Calculated properties

C2H6Cl5SeTa in Cmc21 by rev-vdW-DF2 (remark: doubtful) → mean electron mass 5.15 m_e
LiCuBi2Se4 in P2/m by BEEF-vdW (remark: doubtful: it includes the strain energy of another functional's geometry) → energy of formation -0.45 eV/atom
C6H2Br2N2O in P212121, at 4 GPa by PBEsol+D3(BJ) → theoretical band gap 1.71 eV
LiHfRhSn intermetallic in F-43m by PBEsol → volume 16.1 Å³/atom
VRe3Te8 (vanadium rhenium telluride) in R-3m by PBEsol+DMFT → largest lasting moment of a d shell in the paramagnet 0.673 μB, largest instantaneous moment of a d shell 2.045 μB, mass enhancement of the quasiparticles 1.158
Ti4O5 in I4/m, +2% biaxial strain in the (100) plane by GFN1-xTB (tight binding) → theoretical band gap 0.00 eV
Ga3NBi2 in P4/mmm by PET-OMAD-S (machine-learned potential) → volume 20.1 Å³/atom
Cs5AuO2Te in P4/mmm by PBEsol → elastic constant C33 46.56 GPa, elastic constant C44 5.41 GPa, median energy of the optical transitions 5.444 eV, Poisson's ratio (Hill average) 0.322, longitudinal speed of sound in a polycrystal 2.512 km/s, transverse speed of sound in a polycrystal 1.288 km/s
RbIBr2 in R-3m by r2SCAN → mean electron mass 0.90 m_e
Sr4AuZn3 intermetallic in Pmm2, -1% biaxial strain in the (001) plane by AM05 → density of states within about 0.2 eV of the Fermi level 0.765 states/eV per atom
MgAu5Sn intermetallic in P4/mmm by LAK (remark: doubtful: it includes the strain energy of another functional's geometry) → energy of formation -0.11 eV/atom
LuGaB2O6 in R-3, +3% biaxial strain in the (0001) plane by MVS → theoretical smallest direct gap 5.867 eV
PbSe (lead selenide) in I4/mmm by SCAN → onset of strong absorption (10 per μm) 1.582 eV, reflectance at 589 nm 47.67 %, refractive index at 589 nm 5.098, extinction coefficient at 589 nm 1.337, refractive index at 193 nm 0.896, extinction coefficient at 193 nm 1.179; vs expt.: PbSe (Fm-3m): refractive index 4.75 (at 10000 nm, 300 K)
Na2ZnBr4 (sodium zinc bromide) in Cmmm, +1% biaxial strain in the (001) plane by PBEsol+D3(BJ) → theoretical band gap 3.13 eV
Sr2Zn3Ga4Si (strontium zinc gallium silicide) in P-4m2, -0.8% biaxial strain in the (001) plane by PBEsol → volume 19.4 Å³/atom
Sc4H11F in Cm by PET-MAD-S 1.6 (machine-learned potential) → lowest optical phonon at the zone centre (negative if imaginary) 133.4 cm⁻¹